Calculations on a (10-10) film of MnPdGe (about 10 Å thick) with RPBE yield a work function φ of 4.30 eV.
Calculations on a (11-20)-oriented surface of α-Zr in P6₃/mmc (t_film = 9.7 Å) with PBEsol yield a work function φ of 3.18 eV. Experimentally, Zr (α, P63/mmc) has a work function of 4.05 eV.
With PBEsol, we obtain for a (100)-oriented surface of MnP-type RhGe (t_film = 5.7 Å) a work function φ of 4.85 eV.
Calculations on a (100)-oriented surface of PtNiAl₂ in Pmn2₁ (t_film = 6.2 Å) with PBEsol yield a work function φ of 4.79 eV.